Computed values

AlIn3N2P2 (space group Amm2, orthorhombic), neutral P vacancy (V_P), periodic cell with 32 atoms by DFT-HSE06 (remark: doubtful) -> total spin magnetic moment of the cell 0.250 μ_B, maximum local spin moment 0.021 μ_B
AuTa2 (space group P-1, triclinic) by DFT-HSE06 -> calculated VBM–CBM gap 0.0 eV
Au2BaO2 (space group I41/amd, tetragonal) by DFT-r2SCAN -> lattice parameter a 6.005 Å, cell length c 10.62 Å
V2NAs(11-20) surface (space group P63/mmc, hexagonal), slab thickness = 4.6 Å by DFT-PBEsol -> calculated VBM–CBM gap 0.0 eV
CrCsTe2 (space group R3m, rhombohedral), neutral Te vacancy (V_Te) (site 1 of 2), pure-element reservoirs, 28-atom supercell by MACE-MPA-0 (machine-learned potential) -> E_f 1.8 eV
TaNiGe (space group Pnma) by optB86b-vdW -> calculated VBM–CBM gap 0.0 eV
Bi2UO6 (space group P-3m1, trigonal), Bi-site Pb (Pb_Bi), 1 in every 8 substituted by DD-RSH-CAM (remark: doubtful) -> calculated largest gap near E_F 1.457 eV
NbRh (space group P21/m), (010) surface, 13.6 Å film by DFT-HSE06 -> density of states within about 0.2 eV of the Fermi energy 0.702 states/eV per atom